[HSE06+D3(BJ)] O vacancy with added 2 H near the interface of amorphous HfO2 on monolayer WSe2, 2.0 Å into the amorphous HfO2 from interface 1 (remark: one site in one model; the defect moves or rebonds away from this site; includes a wider rearrangement of the stack; a lower structure may be missing; the passivant doesn't stay bonded at the defect; a nearby site is lower; a lower state of another sort isn't counted; an unsure charge correction; not checked against measurements): binding energy (positive if bound) relative to 2 separate atoms of interstitial H 5.3 Å into the amorphous HfO2 (Fermi level at the VBM of monolayer WSe2) = 0.45 eV